Computed values

DFT-HSE06 gives trigonal Ge2Si3C3 (P3m1) (shear strain of +1.5% between the [11-20] and [1-100] directions) a lowest optical phonon frequency at Γ (imaginary shown as negative) of 61.89 cm^-1.